With DFT (r2SCAN), we obtain for NaInO₂ (sodium indate) in R-3m, No. 166 (T/K = 600) a median group velocity of heat-carrying phonons along the direction of highest thermal conductivity of 2.7 km/s and a median lifetime of the phonons responsible for heat conduction along the easiest heat-flow direction of 3.0 ps.
Calculations on CsNaTiO₃ in Cmcm, No. 63 (T/K = 300) with DFT (r2SCAN) yield a median group velocity of heat-carrying phonons along the direction of highest thermal conductivity of 3.6 km/s and a median lifetime of the phonons responsible for heat conduction along the easiest heat-flow direction of 2.2 ps.
Calculations on NaTl3Cu4Te2O12 in C2/m (at 300 K) with DFT (r2SCAN) yield a median group velocity of heat-carrying phonons along the direction of lowest thermal conductivity of 0.74 km/s and a median lifetime of heat-carrying phonons along the direction of lowest thermal conductivity of 1.2 ps.
Calculations on Na₂TiOS₂ in P2₁/c, No. 14 (T/K = 300) with DFT (r2SCAN) yield a median group velocity of heat-carrying phonons along the direction of lowest thermal conductivity of 1.7 km/s and a median lifetime of heat-carrying phonons along the direction of lowest thermal conductivity of 8.3 ps.